Within PBE, LuGe2TaO6 (Fm-3m, cubic) (remark: doubtful: it includes the strain energy of another functional's geometry) is found to have a formation energy of -1.88 eV atom⁻¹.